Computed values

Task: estimate the RPBE at r2SCAN's lattice result for a nitrogen-on-oxygen substitution complexed with a nitrogen-on-oxygen substitution in cubic yttrium(III) oxide (C1 geometry, q = +4).
Answer: bond length N-N (at the defect) 1.139 Å

Task: estimate the ωB97M-V//r2SCAN+rVV10 result for the etch step CHF3(g) → CHF2 (on 1 O) + F (on 1 W) (CHF3 breaking its C-F bond) on bare m-WO₃(001) surface (lateral cell area of 1.08 nm²) (remark: not checked against measurements).
Answer: adsorption energy before reaction (negative if bound) -0.52 eV, reaction energy (from the separated reactants to the product) -0.35 eV and energy of the same dissociation (from the separated reactants to its lowest product found, which may be bonded otherwise than in the equation) -0.62 eV

Q: What does LC-ωPBE-D3(BJ)/SMD//B3LYP-D4 give for aqueous cleavage of the Hf-O bond in Hf(OH)₃-OY(OH)₂(H₂O) (cluster model of doped or mixed HfO₂) by HF with H₃O⁺ (pathway with the new ligand coordinating to the metal first, 3 additional explicit waters, preformed etchant complex at 1 mol/L) (remark: this method missed its lab check; includes the metal's uptake of water; the metal may hold too few waters; forms with a further bridge, which can be much lower, were left out)?
A: The Gibbs energy of the reactant complex relative to the separated reactants (25 °C) is -211.5 kJ/mol and the Gibbs energy of the product complex relative to the separated reactants (25 °C) is -211.2 kJ/mol.

Q: What does rev-vdW-DF2 give for the band of the rock of CH3 bonded to C (mixed with the twist of CH2 bonded to C and Zn; the lower in wavenumber of 2 such; 2 modes per cell) at the reacting site after the step O-H* + ZnEt2 → O-ZnEt* + C2H6 on hydroxylated monoclinic HfO2(-111), with 2.3 terminal OH and 2.3 bridging OH per nm² (1.3 nm² cell) (remark: such values missed their lab check in r2SCAN+rVV10; the product may have lower forms)?
A: The harmonic wavenumber (intensity-weighted mean) is 917 cm-1.

Task: estimate the BEEF-vdW + harmonic transition-state theory on rescaled rev-vdW-DF2 geometries and vibrations result for inward diffusion of B at the ferromagnetic Ni(111) surface (2.1 B atoms/nm², from its most stable site on the surface to that up to 2.15 Å deep) (remark: not checked against measurements).
Answer: log10 of the rate constant in s⁻¹ (200 °C) 4.1, log10 of the rate constant in s⁻¹ (300 °C) 5.7 and log10 of the rate constant in s⁻¹ (400 °C) 6.8

Task: estimate the ωB97X-D3(BJ) result for the product complex of the gas-phase ligand exchange Ni(acac)2 + AlI3 → Ni(acac)I + Al(acac)I2 (triplet; acac: acetylacetonate) (remark: a ground state's spin is unsure).
Answer: entropy at 298 K and 1 bar relative to the separated reactants -210.0 J/(mol K)

Task: estimate the RPBE//r2SCAN+rVV10 result for the reaction Ga* + F* + H(Me2amd)(g) → Ga(Me2amd)* + HF(g) (Me2amd = N,N'-dimethylacetamidinate) at a top Ga atom (originally bonded to 5 F) on amorphous-phase GaF₃ (lateral cell area of 1.39 nm²) (remark: not checked against measurements; one site of one small amorphous model).
Answer: reaction energy of the ligand's uptake -0.30 eV

Q: What does r2SCAN+rVV10 with HSE06 band edges give for a barium-on-aluminum substitution in ordered Ga₀.₅Al₀.₅Sb (P4̄m2) (atomically ordered alloy) (remark: spin-orbit coupling matters here, and is left out; this method missed its lab check)?
A: The transition level above valence band (0/-1) is 0.52 eV and the transition level below conduction band (0/-1) is 0.57 eV.